Computed values

Q: What does r2SCAN+rVV10 give for Si2Cl6 on an a-SiO2 surface with an OH density of 4.1 nm⁻² (molecularly adsorbed at 0.69 per nm²) (remark: one small patch, and a learned potential made the glass; the surface is metastable, as it has a lower form; some Bader basins are ill defined)?
A: The total Bader charge summed over the adsorbate atoms, net of nuclear charge is 0.04 e.

Task: estimate the rev-vdW-DF2 result for SiH adsorbed on Sc/Si-terminated ScSi(010) (axes c < a < b) (remark: the program warned about an electronic state).
Answer: q_Bader(ads) -0.91 e, work function change upon adsorption at one adsorbate per 1.16 nm² 0.47 eV and upper end of the adsorbate's harmonic vibrational spectrum 1449 cm^-1

Task: estimate the rev-vdW-DF2 result for Ni(111) with adsorbed HCO.
Answer: q_Bader(ads) -0.43 e, work function change upon adsorption at one adsorbate per 0.85 nm² -0.10 eV and upper end of the adsorbate's harmonic vibrational spectrum 2858 cm^-1

Task: estimate the rev-vdW-DF2 result for atomic H adsorbed on Rh(111) precovered with 7.9 H per nm² (1.01 nm² cell).
Answer: q_Bader(ads) -0.13 e, ΔΦ_ads 0.02 eV and upper end of the adsorbate's harmonic vibrational spectrum 1132 cm^-1

Q: What does rev-vdW-DF2 give for CH3C(C)CHC(C)CH3 on O/Ru(0001) at an O precoverage of 9.8 atoms/nm² (surface cell area 1.02 nm²)?
A: The q_Bader(ads) is -0.45 e, the ΔΦ_ads is -1.38 eV and the upper end of the adsorbate's harmonic vibrational spectrum is 3067 cm^-1.

Task: estimate the rev-vdW-DF2 result for Mo(H2O)(NH)* on the Mo/N-terminated β-Mo2N(001) surface.
Answer: q_Bader(ads) -0.19 e, work function change upon adsorption at one adsorbate per 1.08 nm² -0.44 eV and upper end of the adsorbate's harmonic vibrational spectrum 3530 cm^-1

Q: What does r2SCAN+rVV10 give for AlCl adsorbed on bare Cu(111) (coverage 1.14 per nm², intact)?
A: The total Bader charge summed over the adsorbate atoms, net of nuclear charge is 0.95 e and the change in work function on adsorption (ΔΦ) is 0.22 eV.

Task: estimate the rev-vdW-DF2 result for W(cyclo[CCHCHCHCH])Cp adsorbed on W(110).
Answer: q_Bader(ads) -0.95 e, work function change upon adsorption at one adsorbate per 1.78 nm² -0.77 eV and upper end of the adsorbate's harmonic vibrational spectrum 3155 cm^-1